At the r²SCAN level, an O atom (neighbours Ga at 1.84 Å (which has 4 O), Ga at 1.88 Å (4 O), In at 2.09 Å (6 O)) in a-InGaZnO4 obtained at a quenching rate of 3 K ps⁻¹ (pristine, quenched model 7) (remark: not checked against measurements; a learned potential made the glass) shows an initial-state O 1s core-level shift (CLS) from the mean O binding energy in the defect-free film of 0.05 eV.